At the r2SCAN on HSE06 geometries level, a Ga monovacancy in beta-gallium oxide (charge -2, spin 1/2, on the Ga site with 4 O at a mean 1.84 Å, about Cs symmetry, nucleus: Ga with 6 O at 1.92 to 2.05 Å, part of the defect, 3.64 Å from the atom with the most spin) (remark: the state is in doubt) shows a quadrupole coupling eQVzz/h of ⁶⁹Ga of 15.2 MHz and a net spin on the atom (in its Voronoi cell) of 0.000 electrons.
According to r2SCAN on HSE06 geometries, Fe on Ga's site next to interstitial H in wurtzite GaN in P63mc (charge +1, spin 5/2, about C3v symmetry, nucleus: Ga with 4 N at 1.93 to 2.08 Å, 4.29 Å from the atom with the most spin) has a quadrupole coupling eQVzz/h of ⁶⁹Ga of 30.2 MHz and a net spin on the atom (in its Voronoi cell) of 0.022 electrons.
At the r2SCAN on HSE06 geometries level, a defect pair of N replacing O and Zn on the Ga site in IGZO in P2/m, No. 10 (Ga and Zn ordered in rows, charge +1, spin 1/2, on the O site with 2 Ga and 2 Zn at a mean 1.99 Å, about Cs symmetry, nucleus: Ga with 3 O at 1.84 Å and 1 N at 1.88 Å, 1.88 Å from the atom with the most spin) (remark: this charge is never the stable one) shows a quadrupole coupling eQVzz/h of ⁶⁹Ga of 15.4 MHz and a net spin on the atom (in its Voronoi cell) of 0.000 electrons.